First-principles data

hybrid DFT (HSE06) predicts that Cd on Ga's site next to Mg on Ga's site in wurtzite GaN (P63mc) (charge -1, spin 1/2, about Cs symmetry, nucleus: Ga with 4 N at 1.91 to 1.95 Å, 1.91 Å from the atom with the most spin, mean of 2 alike) (remark: the isotropic part lacks core polarization) has a ⁶⁹Ga principal hyperfine coupling constant (smallest in magnitude) of -86.9 MHz, a middle principal value of A(⁶⁹Ga) by magnitude of -88.2 MHz and a largest-magnitude principal value of the ⁶⁹Ga hyperfine tensor of -91.1 MHz.